Simulation summary

SnZn2SiN4 (space group Pm) by HSE => theoretical band gap 1.2 eV
NbWCN (space group Pmma), fixed TaNbCN cell by r²SCAN => theoretical band gap 0.0 eV